According to PET-OMat-S (machine-learned potential), Zr4SiGe3 (Pmm2) has a formation energy of -0.6 eV/atom.

At the MACE-MPA-0 (machine-learned potential) level, MoFeCu2 intermetallic (#47) shows a formation energy of 0.3 eV/atom.

According to PBE+D3, cadmium metastannate (CdSnO3) (#155) (remark: doubtful: it includes the strain energy of another functional's geometry) has a formation energy of -1.6 eV/atom.

According to vdW-DF-cx, L21 ZnCo2Ge (remark: doubtful: it includes the strain energy of another functional's geometry) has a formation energy of -0.2 eV/atom.

According to GGA-PBEsol, MgTi2S2Se2 (#12) has a formation energy of -1.3 eV/atom.

At the rev-vdW-DF2 level, WMoS4 (tungsten molybdenum sulfide) (#187) shows a formation energy of -1.0 eV/atom.

According to SevenNet-0 (machine-learned potential), CdMnSe2 (I-42d) has a formation energy of -0.5 eV/atom.

According to DFT-LDA, ReSSe (#187) (remark: doubtful: it includes the strain energy of another functional's geometry) has a formation energy of -0.3 eV/atom.

At the DFT-LDA level, CrVS4 (chromium vanadium sulfide) (#187) (remark: doubtful) shows a formation energy of -1.1 eV/atom.

According to GGA-PBEsol, TaNbAl6 intermetallic (#12) (C2/m-type order, 83% pairs of dissimilar atoms) has a formation energy of -0.4 eV/atom.

At the LAK level, ThRh (Cmcm) shows a formation energy of -1.0 eV/atom. Experiment gives ThRh (Cmcm) a formation enthalpy of -232.6 kJ/mol, or -1.205 eV/atom (orthorhombic, 298 K).

According to r²SCAN, hafnium orthosilicate (HfSiO4) (#166) has a formation energy of -2.7 eV/atom. Experiment gives HfSiO4 (hafnon (zircon structure), I41/amd) a formation enthalpy of -2050.6 kJ/mol, or -3.5422 eV/atom (298 K, drop solution calorimetry).

At the GGA-PBEsol level, Sc3Ti2N3O4 (#119) shows a formation energy of -2.3 eV/atom.

At the PET-OMAD-S (machine-learned potential) level, rock-salt InN (Fm-3m) shows a formation energy of 0.1 eV/atom. Measurements on InN (P63mc) find a formation enthalpy of -4.2 kcal/mol (298 K).

According to GGA-PBEsol, Zn2SSe (#160) (remark: doubtful: it includes the strain energy of another functional's geometry) has a formation energy of -0.7 eV/atom.

At the GGA-PBEsol level, KInS2 (potassium indium sulfide) (#122) shows a formation energy of -0.9 eV/atom.

According to LAK, AuAg intermetallic (#166) (remark: doubtful: it includes the strain energy of another functional's geometry) has a formation energy of 0.0 eV/atom. Experimentally, Ag0.5Au0.5 (alloy, Fm-3m) has a formation enthalpy of -0.95 kcal/mol (solid solution).

According to PET-OMat-S+D3(BJ) (machine-learned potential), CdZnS2 (cadmium zinc sulfide) (#115) has a formation energy of -0.8 eV/atom.

At the r²SCAN+rVV10 level, GeBiSbSe4 (#160) (remark: doubtful: it includes the strain energy of another functional's geometry) shows a formation energy of -0.3 eV/atom.

According to PBE+U, LiMn11O17 (lithium manganese oxide) (#160) has a formation energy of -1.9 eV/atom.

According to MACE-MPA-0 (machine-learned potential), Sn2Ge7Pb3 (#156) has a formation energy of 0.2 eV/atom.

At the r²SCAN level, Cd4CBr4 (#139) shows a formation energy of -0.3 eV/atom.

According to MACE-MPA-0 (machine-learned potential), RuIrNiSi6 (ruthenium iridium nickel silicide) (#156) has a formation energy of -0.4 eV/atom.

At the DFT-LDA level, tantalum(IV) sulfide (TaS2) (#205) shows a formation energy of -0.9 eV/atom. As measured, TaS2 (hexagonal) has a formation enthalpy of -354 kJ/mol, or -1.223 eV/atom (298 K).